With HSE06, we obtain for monoclinic TiGe2O6 (space group C2) a computed minimum direct energy gap of 5.871 eV.
With PBE, we obtain for CrTaO2S2 (space group Cmmm) a ΔEf of -1.45 eV/atom.
Calculations on BaCuRuAs2 (space group I-4m2) (+0.5% biaxial strain in the (001) plane) with r2SCAN yield a volume per atom of 21.4 Å3/atom.
With PBE, we obtain for monoclinic ZrSnO4 (space group P2/c) a ΔEf of -2.50 eV/atom.
With MACE-MPA-0 (machine-learned potential), we obtain for monoclinic TaTi2N3 (space group Cm) a lowest zone-center optical phonon frequency (negative if imaginary) of 180.7 cm^-1.
With PBEsol, we obtain for trigonal PbSiGe2 (space group P3m1) (-0.8% (0001) biaxial strain) a density of states N(E) averaged over approximately EF ± 0.4 eV of 0.190 states/eV per atom, an E_strain of 1.201 meV/atom and an average of the two in-plane principal stresses (tension taken as positive) of -0.867 GPa.
Calculations on monoclinic molybdenum sulfoselenide (space group C2/m) (-1% (100) biaxial strain) with PBE+D3(BJ) (remark: doubtful) yield an electron effective mass m* of 0.52 m_0.
Calculations on AlTaO4 (space group Pnc2) with PBEsol yield a GH of 92.07 GPa, a VRH Young's modulus of 241.3 GPa, a Poisson's ratio from the Hill-averaged bulk and shear moduli of 0.310, a longitudinal acoustic velocity (polycrystalline average) of 6.705 km s⁻¹ and a speed of sound (shear waves, polycrystal) of 3.515 km s⁻¹.
With PBE0@PBE, we obtain for tetragonal ordered Hf0.5Zr0.5SiO4 (space group I-4m2) a computed band gap of 7.57 eV.
Calculations on cubic Ba2CrReO6 (space group Fm-3m) with PBE (remark: doubtful) yield a computed band gap of 0.00 eV.
Calculations on monoclinic ordered Sn0.5Ge0.25Si0.25O2 (space group C2) (+1.5% (100) biaxial strain) with PBE yield a computed minimum direct energy gap of 2.784 eV.
Calculations on trigonal ordered ZrSe0.5Te1.5 (space group P3m1) with PBE+D3(BJ) yield a ΔEf of -0.87 eV/atom.
With PBEsol, we obtain for RhAl4 (space group I4/m) a density of states N(E) averaged over approximately EF ± 0.2 eV of 0.359 states/eV per atom.
Calculations on VMoS5 (space group I4mm) with revPBE yield a density of states N(E) averaged over approximately EF ± 0.2 eV of 0.677 states/eV per atom.
With PBE, we obtain for MgCd2ZnS4 (space group P3m1) (remark: doubtful: it includes the strain energy of another functional's geometry) a ΔEf of -0.87 eV/atom.
Calculations on trigonal In2GaN3 (space group P3m1) with r2SCAN yield an elastic Debye temperature θD of 433.3 K.
Calculations on Ba2TiSnO6 (space group Fm-3m) with PBEsol (remark: without LO-TO splitting) yield a highest optical phonon frequency at Γ of 740 cm^-1.
With rVV10, we obtain for rhombohedral ZnAl2P2I2 (space group R3m) a ΔEf of -0.36 eV/atom.
With PBEsol, we obtain for rhombohedral FeCoSi4 (space group R-3m) (+1.2% uniaxial strain parallel to [1-100]) a unit cell dimension a of 3.808 angstrom, a unit-cell parameter c of 18.44 angstrom, a ρ of 4.931 g/cm3, a mean NN distance of 2.313 angstrom, a minimum first-shell coordination distance d_min of Fe of 2.316 angstrom and a distance from Fe to its farthest first-shell neighbor of 2.320 angstrom.
With Stillinger-Weber (force field), we obtain for monoclinic ordered Zn0.75Hg0.25S0.75Se0.25 (space group Pm) (remark: without LO-TO splitting) a highest optical phonon frequency at Γ of 449 cm^-1.
With MACE-MPA-0+D3(BJ) (machine-learned potential), we obtain for rhombohedral ordered InTe0.5Se0.5 (space group R3m) a ΔEf of -0.37 eV/atom.
With r2SCAN, we obtain for rhombohedral carbon (space group R-3) an energy difference ΔE relative to the diamond-type (A4) structure of 862.5 meV/atom.
Calculations on tetragonal BaFCl (space group P4/nmm) (in the PbFCl lattice) with HSE06@PBE yield a computed band gap of 6.52 eV.
With PBEsol, we obtain for an atomically thin sheet of BiInBr6 (ε_biax = +2.4% in plane) a mean NN distance of 2.719 angstrom, a z_max − z_min of the atomic positions of 3.153 angstrom, a minimum first-shell coordination distance d_min of Br of 2.696 angstrom and a distance from Br to its farthest first-shell neighbor of 2.879 angstrom.